First-principles data

| Compound | Space group | Case | Method | Remark | Result |
|---|---|---|---|---|---|
| ZrSn3O8 | P2 | - | r2SCAN | - | calculated bandgap energy 3.13 eV |
| BP with dopant densities of 10^19.05 cm⁻³ for Be and 10^16 cm⁻³ for O after growth at 1100 °C with anion share 1 | - | - | VASP (PBEsol with hybrid band edges) | - | log10 of the hole concentration in cm⁻³ 18.82; acceptor ionization energy 0.0792 eV; base-10 logarithm of the compensating charge per cubic centimeter 17.06; dopant supersaturation 1.43 eV |
| tetragonal Cd2Rh2U | I4/mmm | - | r2SCAN | the magnetic order is undecided | largest site-resolved magnetic moment 1.87 μB; net magnetization 0.25 T; unsigned degree of spin polarisation at EF 21 %; lowest energy among non-FM spin configurations, referenced to FM 1.1 meV per magnetic atom |
| orthorhombic lithium metasilicate | Cmc21 | - | DD-r2SCANH | - | calculated bandgap energy 9.62 eV |
| tetragonal Hf2Y2HO | P-4m2 | (001) facet | PBE | - | surface energy σ 1.11 J m⁻² |
| monoclinic Ge2SiO6 | C2 | - | r2SCAN | - | E_f -2.17 eV per atom |
| VMn | Pm-3m | - | r2SCAN+rVV10 | - | E_f -0.23 eV per atom |
| Tl3TaS4 | I-43m | (110) surface | r2SCAN+rVV10 | - | depth of the conduction band minimum below the vacuum level in semilocal DFT 2.86 eV; ionization potential (semilocal DFT) 5.67 eV |